Calculated properties

1. clean Ru(0001), reaction MoCl5 → MoCl4* + Cl* at a full inhibitor layer of butylphosphonic acid (bound by BuPO3H2 → PC4H10O3* + ½ H2; 5.7 per nm²), less one molecule per cell,, slab cell with a surface area of 1.57 nm²: rev-vdW-DF2//r²SCAN+rVV10 (remark: not checked against measurements; from a constrained structure, not a true saddle; includes a rearrangement of the surface; other bonds change too; the inhibitors move aside, over an unknown barrier; the reference layer relaxed to a lower form; the top may be a constrained point on the way into the layer) E_TS relative to the separated reactants 0.74 eV, transition-state destabilization by the inhibitor (positive if raised), inhibited minus uninhibited surface at their respective best sites 5.82 eV
2. amorphous SiO2 with 4.1 OH/nm², reaction Ru(acac)2(CO)2 → Ru(acac)2(CO)* + CO (Ru(acac)2(CO)2 = bis(acetylacetonato)dicarbonylruthenium) at a full inhibitor layer of bis(dimethylamino)dimethylsilane (bound by SiMe2(NMe2)2 + H* → SiC4H12N* + C2H7N; 2.1 per nm²), slab cell with a surface area of 1.45 nm²: r²SCAN+rVV10 (remark: not checked against measurements; one patch of a glass that a learned potential made; the slab has a lower form) E_TS relative to the separated reactants 1.60 eV, energy barrier with respect to the adsorbed state 2.40 eV, transition-state destabilization by the inhibitor (positive if raised), inhibited minus uninhibited surface at their respective best sites 0.79 eV, ΔE_r for forming the adsorbed products from the non-interacting reactants 1.35 eV, reaction energy from the separated reactants to the separated products 1.32 eV
3. a-Si3N4 slab terminated by NH2 (4.3 nm⁻²) and NH (4.3 nm⁻²), reaction [C5H7O2]* + HfCp(OMe)3 → OMe* + [C5H7O2]Hf(C5H5)(OMe)2 (HfCp(OMe)3 = (cyclopentadienyl)trimethoxohafnium) at a full inhibitor layer of acetylacetone (enol) (bound by Hacac + NH2* → C5H7O2* + NH3; 3.4 per nm²), less one molecule per cell,, slab cell with a surface area of 1.16 nm²: HSE06-D3(BJ)//r²SCAN+rVV10 (remark: not checked against measurements; an unconfirmed saddle; its edge-sharing tetrahedra may be unusually reactive; one patch of a glass that a learned potential made; the slab has a lower form) E_TS relative to the separated reactants 2.12 eV, energy barrier with respect to the adsorbed state 2.83 eV